Computed values

HSE06 (relaxed in HSE06) gives one N atom replacing one O atom in a-InGaZnO4 cooled at a rate of 270 K ps⁻¹ (O site, original bond lengths Ga–O 1.84 Å, Zn–O 1.98 and 2.15 Å, In–O 2.20 Å) (remark: a learned potential made the glass; not checked against measurements, and a related check on crystals missed; the RPA puts such levels lower in energy; one site in one model) a charge-state transition level (+1/-1) under the CBM of 1.19 eV.